| compound | case | theory | remark | result |
|---|---|---|---|---|
| clean (110)-oriented NiAl surface | aniline adsorbed, 0.92 nm² cell | r²SCAN+rVV10 | - | shortest distance from the molecule's N to the surface's Al 2.16 Å; elongation of the molecule's most stretched N-C bond on adsorption 3 %; net Bader charge of the adsorbed molecule -0.07 e |
| amorphous Al2O3 with 7.2 OH per nm² | (3-aminopropyl)triethoxysilane adsorbed, 1.11 nm² cell | r²SCAN+rVV10 | crowded by its periodic images; one patch of a glass that a learned potential made; the slab has a lower form | shortest distance from the molecule's N to the surface's Al 2.04 Å; shortest distance from the molecule's O to the surface's H 1.94 Å; net Bader charge of the adsorbed molecule 0.02 e |